{"compound": "HfNi2Pt", "space_group": "P4/mmm, #123", "method": "r2SCAN", "DOS(EF) [per eV per atom]": 0.18}